As3 Au1 Ca2 Cu4 in P-4m2, tetragonal, (001)-plane biaxial strain: +2.4% | HSE06 | D(E) averaged from about 0.2 eV below to about 0.2 eV above E_F: 0.181 states/eV per atom
Cr1 Fe1 V2 in Fm-3m, cubic, using the V₂MoFe cell parameters | BLYP | D(E) averaged from about 0.2 eV below to about 0.2 eV above E_F: 0.733 states/eV per atom | largest local spin magnetic moment μ_spin: 0.001 μB